Calculated properties

When zinc blende AlN with Zn on 25% of the cation sites and Sn on 25% of the cation sites (stress-free, one quasi-random Al24Zn12Sn12N48 cell) is calculated with r²SCAN+rVV10 (remark: not checked against measurements), the ΔE relative to wurtzite is 3.7 meV per formula unit.
When layered hexagonal (held flat) AlN with Li on 4.17% of the cation sites and Hf on 8.33% of the cation sites (stress-free, one quasi-random Al42Hf4Li2N48 cell) is calculated with PBEsol (remark: not checked against measurements), the ΔE relative to wurtzite is 121.1 meV per formula unit.